Calculated properties

Compound	Symmetry	Theory	ΔHf [eV/atom]	observed
CdC4O4	I4/mcm, tetragonal	r2SCAN	-0.66	-
Y2SnSe	I41/amd, tetragonal	r2SCAN	-1.48	-
Hg2SnSiP4	I-4, tetragonal	r2SCANh	-0.08	-
BaPd4Ag8	I4/mmm, tetragonal	r2SCAN	-0.18	-
Cd4BeTe5	I-4	B3LYP	-0.61	-
PbBi2Se4	R-3m	rev-vdW-DF2	-0.43	-
Ni5Cu6	C2/m, monoclinic	r2SCAN	0.05	-
PrSi2	I41/amd, tetragonal	r2SCAN	-0.64	PrSi2 (phase not stated): formation enthalpy = -184.5 kJ/mol
full-Heusler MgPd2Sb	-	PBEsol	-0.61	-
La4Sn2I3	P-3m1, trigonal	vdW-DF-cx	-1.12	-
TbHBr2	P63/mmc, hexagonal	r2SCAN	-1.77	-
La4Cu	I4/m, tetragonal	PBEsol	-0.03	-
Ca2Cu3AlGe4	P-4m2, tetragonal	r2SCAN	-0.43	-
BaGeTeO6	P-6c2, hexagonal	r2SCAN+rVV10	-2.04	-
CuNi2O4	Fd-3m, cubic	r2SCAN	-1.00	-
La2NiZn	P21/m, monoclinic	r2SCAN	-0.28	-